Computed values

Crystal	Symmetry	System	Theory	Average DOS within approximately ±0.2 eV of the Fermi level [states/eV per atom]
Pt5SnSb	P4/mmm	at 6 GPa	rSCAN	0.389